Calculated properties

We ran r2SCAN on Al8TiLa3 (space group R3m) and found that its ρλ product along the least favorable axis is 32.9 ×10⁻¹⁶ Ω m² and its current spin polarisation P is -49 %. When Ti6Sb2S (space group P-62m) is calculated with r2SCAN, the average partial charge on titanium by Bader partitioning is 0.91 e, the average partial charge on antimony by Bader partitioning is -1.71 e and the average partial charge on sulfur by Bader partitioning is -2.06 e. We ran r2SCAN+rVV10 shifted to the HSE06 gap on PmNdBr3 (space group C2/m) and found that its 589 nm refractive index along an indicatrix axis inclined at 57° to a is 2.31, its RI at 589 nm (29° from the c axis) is 2.45 and its b-axis refractive index at 589 nm is 3.85. When the 99Ru Mössbauer spectrum of Sc3ZrRu4 (space group R-3m) is calculated with r2SCAN, the average Mössbauer isomer shift (IS) referenced to ruthenium metal is -0.10 mm/s. We ran r2SCAN on AlZr2N (space group P63/mmc) and found that its 4d-projected electron count per Zr site in the occupied bands is 2.8, its occupied Zr 4d band center relative to the Fermi level is -2.67 eV, its 3p-projected electron count per Al site in the occupied bands is 2.2, its occupied Al 3p band center relative to the Fermi level is -2.38 eV, its 2p-projected electron count per N site in the occupied bands is 4.0 and its occupied N 2p band center relative to the Fermi level is -5.25 eV. When LiMn3S4F2 (space group P-3m1) is calculated with r2SCAN+rVV10, the μ0M is 0.88 T and the spin polarisation at the Fermi level is 99 %. When FrCoFeF6 (space group Imma) is calculated with r2SCAN+U, the DOS effective mass md* of the conduction band is 10 mₑ, the effective DOS Nc (T = 300 K) is 8.3e+20 cm^-3, the energy of the next same-spin conduction band above the lowest conduction band is 0.00 eV, the absolute energy difference between the majority- and minority-spin conduction band edges is 2.04 eV, the hole effective mass is 12 mₑ and the DOS effective mass m*_DOS (holes) is 6.1 mₑ. We ran r2SCAN+rVV10 on C15H12N2O2 (space group P21) and found that its effective mass of electrons is 14.00 mₑ.